Simulation summary

[DFT-HSE06] KNa3Ga4O8 (P-4): volume = 13.6 Å³/atom
[DFT-r2SCAN] orthorhombic caesium molybdate: formation energy = -2.29 eV/atom; vs experiment: formation enthalpy = -1514.6 kJ/mol
[DFT-r2SCAN] Ba3Ge2S2 (P2/c): density = 4.30 g/cm³, energy above competing phases = 122 meV/atom, cohesive energy = 4.36 eV/atom
[DFT-r2SCAN] TaPt2 (P-3m1): formation energy = -0.18 eV/atom
[r2SCAN+rVV10] Cr2Ge3O12 (C2/c): formation energy = -1.71 eV/atom
[DFT-HSE06] CuSc5Hf2Ta8O32 (C2): volume = 11.7 Å³/atom
[DFT-HSE06] Ca4Y2GeSe5 (C2/m): calculated band gap = 0.70 eV
[DFT-HSE06] Cs2ZnO2 (Ibam): calculated band gap = 3.73 eV
[r2SCAN+rVV10] VBO4 (I-4): net magnetic moment = 0.00 μB/atom
[DFT-r2SCAN] MgTa2F12 (R-3): shear modulus = 15 GPa, Young's modulus = 34 GPa
[DFT-r2SCAN] ZrAl (P63/mmc): net magnetic moment = 0.00 μB/atom
[HSE06+D3] zinc-blende scandium phosphide: calculated least direct gap = 2.38 eV, density = 2.53 g/cm³; vs experiment: ScP (Fm-3m): band gap = 1.1 eV, density = 3.28 g/cm³ (X-ray)
[r2SCAN+rVV10] TiCoGa5 (P4/mmm), (112) surface plane, treated as non-magnetic: surface energy = 1.26 J/m2
[DFT-r2SCAN] Co18Au20Ge3 (P-3), (0001) surface, slab: large: adsorption energy of C by r2SCAN = 3.73 eV, adsorption energy of CH3 by r2SCAN = 0.31 eV, adsorption energy of C less that of CH3 by r2SCAN = 3.42 eV
[DFT-r2SCAN] Ag8As (I4/mmm): bulk modulus = 101 GPa
[DFT-r2SCAN] Pd2GaGe (P21/m), (010) surface plane: surface energy = 1.22 J/m2
[DFT-r2SCAN] Ga24NbB7N32 (P1): formation energy = -0.60 eV/atom
[HSE06+D3] cesium platinide (P63/mmc): net magnetic moment = 0.00 μB/atom
[DFT-r2SCAN] NdPt3Be2 (P6/mmm): bulk modulus = 173 GPa
[DFT-r2SCAN] Zr4BN (P4122), (101) surface plane: surface energy = 2.12 J/m2
[DFT-r2SCAN] Ag7Al2 (P-3m1): formation energy = -0.01 eV/atom
[r2SCAN+U] CoMn2AuO6 (C2/m) (remark: the magnetic order is undecided): net magnetic moment = 0.00 μB/atom
[DFT-HSE06] Ag2SnCl4 (Fmm2): calculated least direct gap = 3.00 eV
[DFT-r2SCAN] Ba2Ti2Si3O12 (P213), (110) surface plane (remark: perhaps lowered by a distortion): surface energy = 1.08 J/m2
[r2SCAN+U] SrY2Co2Si3O12 (I41/acd): calculated least direct gap = 3.41 eV, calculated band gap with spin-orbit coupling = 3.40 eV
[r2SCAN+rVV10] LiPdBi (P63/mmc): density = 9.33 g/cm³, energy above competing phases = 25 meV/atom, cohesive energy = 3.30 eV/atom, states at Fermi level = 0.32 per eV per atom
[DFT-r2SCAN] Mg6Rh5Au (Cmmm): net magnetic moment = 0.00 μB/atom
[r2SCAN+U] V4Si3O16 (I-43d): net magnetic moment = 0.00 μB/atom
[DFT-PBEsol] HfAl2Ge (I4/mmm), (101) surface plane: work function = 4.26 eV
[r2SCAN+rVV10] Ga2Al3Sb5 (Imm2), (010) surface: surface energy = 0.67 J/m2
[DFT-r2SCAN] SrCa2Ti2O7 (Cmc21), (110) surface plane: surface energy = 1.21 J/m2
[the study of a defect in DD-RSH-CAM (with r2SCAN+rVV10's lattice and size correction)] HgPtS2 (P21/c), S vacancy: defect's donor level by DD-RSH-CAM, below the conduction-band bottom = 1.82 eV, defect's acceptor level by DD-RSH-CAM, above the valence-band top = 1.70 eV, distance of the anion vacancy's deepest level from a band edge, by DD-RSH-CAM = 0.43 eV